{"compound": "monoclinic BaBiO3", "space_group": "C2/m", "method": "r²SCANh", "enthalpy of formation [eV atom⁻¹]": -1.97}
{"compound": "MgZrO3", "space_group": "P21/c", "system": "neutral O-site vacancy, O-rich", "method": "DFT-r2SCAN", "E_form [eV]": 6.95}
{"compound": "ZrAgCd", "space_group": "P63/mmc", "method": "DFT-r2SCAN", "rigidity modulus [GPa]": 39, "modulus of elasticity in tension [GPa]": 105}
{"compound": "CuIn5Te8", "space_group": "C2", "method": "the study of doping limits (r²SCAN+rVV10, against HSE06's band edges)", "n-type doping limit below the conduction band minimum [eV]": 0.03, "p-type doping limit above the VBM [eV]": 0.15}
{"compound": "LiSc3Se4", "space_group": "I4/mmm", "method": "r²SCAN+rVV10", "particle elongation (Gibbs–Wulff construction)": 1.04, "flatness of the equilibrium crystal habit": 1, "Wulff-shape surface energy Σγ_hkl A_hkl/ΣA_hkl [J m⁻²]": 0.626, "formation energy of a 5-nanometer particle [eV atom⁻¹]": -1.739, "particle sphericity from the Wulff construction": 0.81}
{"compound": "CdSnSbP", "space_group": "I212121", "method": "r²SCAN+rVV10", "rigidity modulus [GPa]": 24, "modulus of elasticity in tension [GPa]": 62}
{"compound": "Hf4N5", "space_group": "C2/m", "method": "DFT-r2SCAN", "magnetic moment [μB per atom]": 0.00}
{"compound": "CuNbTe2", "space_group": "P21/m", "system": "(10-1) face", "method": "DFT-r2SCAN", "remark": "on (10−1), N next to Nb, H to Nb and Te", "DFT-r2SCAN reaction barrier for NH3 dissociation from the adsorbed molecular precursor [eV]": 2.24, "r2SCAN E_act for surface dissociation of NH3 (gas-phase initial state) [eV]": 1.34, "r²SCAN co-adsorption energy of adjacent NH3 fragments [eV]": 1.06, "r²SCAN transition state energy for dissociative chemisorption of NH3 [eV]": 1.344}
{"compound": "CaO2", "space_group": "Pa-3", "method": "DD-r²SCANH", "calculated band gap [eV]": 7.76}
{"compound": "Zr3SiO8", "space_group": "I-42m", "method": "DFT-r2SCAN", "depth of the electron polaron state below the conduction band minimum [eV]": 1.38, "self-trapping energy EST for electrons [eV]": 0.57, "self-trapping energy EST of an electron polaron on a metal or metalloid atom [eV]": 0.57}
{"compound": "Cu2CdIn2Se5", "space_group": "Cm", "method": "r²SCANh", "calculated minimum vertical gap between the valence and conduction bands [eV]": 0.49, "crystal density [g/cm3]": 5.67, "decomposition energy ΔEd (compound minus competing phases) [meV atom⁻¹]": 13}
{"compound": "Li2SnSe3", "space_group": "Cc", "system": "(100) surface", "method": "r²SCAN+rVV10", "γ_surf [J m⁻²]": 0.39}
{"compound": "Ti5P3", "space_group": "Pnma", "system": "Zn interstitial", "method": "DFT-r2SCAN", "Zn binding energy (one added atom) [eV]": -3.27, "insertion voltage for a single Zn atom [V]": -1.64, "lattice volume expansion due to a single zinc interstitial [Å³]": 18.1, "change in total magnetic moment of the cell on adding one Zn atom [Bohr magnetons]": 0.00}
{"compound": "Sr2CaWO6", "space_group": "I4/m", "method": "DFT-r2SCAN", "magnetic moment [μB per atom]": 0.00}
{"compound": "CaMgPb", "space_group": "Pnma", "system": "(101) surface", "method": "DFT-r2SCAN", "work function Φ [eV]": 3.07}
{"compound": "MgCdZn2Se4", "space_group": "I-42m", "system": "Ag interstitial", "method": "r²SCAN+rVV10", "lattice volume expansion due to a single silver interstitial [Å³]": 21.4, "change in total magnetic moment of the cell on adding one Ag atom [Bohr magnetons]": 0.00}
{"compound": "Ba2InNbO6", "space_group": "Fm-3m", "system": "(211) surface", "method": "r²SCAN+rVV10", "γ_surf [J m⁻²]": 1.58}
{"compound": "Sc6AuZn5", "space_group": "Cmmm", "system": "neutral Sc-site vacancy, Sc-rich", "method": "DFT-r2SCAN", "E_form [eV]": 2.24}
{"compound": "CaMgSb", "space_group": "P4/nmm", "method": "r²SCAN+rVV10", "volume per atom [Å^3/atom]": 26.6}
{"compound": "IrAs3", "space_group": "Im-3", "system": "(100) surface", "method": "DFT-r2SCAN", "work function Φ [eV]": 5.07}
{"compound": "Co4GeO8", "space_group": "F-43m", "system": "(100) face, spin polarisation off", "method": "DFT-r2SCAN", "valence band maximum below the vacuum level [eV]": 5.22}
{"compound": "TlAsO2", "space_group": "Cc", "method": "DFT-r2SCAN", "magnetic moment [μB per atom]": 0.00}
{"compound": "TiMoIr6", "space_group": "Fm-3m", "method": "DFT-r2SCAN", "volume per atom [Å^3/atom]": 14.3}
{"compound": "In2GeSe4", "space_group": "I222", "method": "r²SCAN+rVV10", "magnetic moment [μB per atom]": 0.00}